Compound  Symmetry  Case  Method  Mg magnetic moment in the lowest-energy configuration [μ_B]  Defect-induced volume change upon relaxation, lowest-energy state [Å³]  Minimum Mg-Si distance in the ground state [angstrom]  Minimum Mg-Ta distance in the ground state [angstrom]
tantalum silicide (TaSi₂)  P6₂22  Mgᵢ migration  r2SCAN meta-GGA  0.0  22.9  2.31  2.55